Computed values

Compound	Space group	System	Method	Remark	d_min(Mg–Se), q = -2 [Å]
cristobalite-like GeSe2	I-42d	Mg in an interstitial position (Mg_i)	r²SCAN+rVV10	this charge state isn't settled	2.56